Calculated properties

InCd₂ScO₅ [P6₃/mmc, No. 194]
functional: SevenNet-0 (machine-learned potential)
ΔE_f: -1.81 eV per atom

ordered Ga₀.₄Al₀.₆Sb [C2, No. 5]
functional: DFT (LDA)
calculated VBM–CBM gap: 0.91 eV

NiTi₃Si₄ [Pm, No. 6], +2.25% (001) biaxial strain, out-of-plane dimension fixed
functional: DFT-PBEsol
calculated VBM–CBM gap: 0.00 eV

GeS, sheet
functional: DFT-PBEsol
in-plane ⟨Y_2D⟩: 34.10 N/m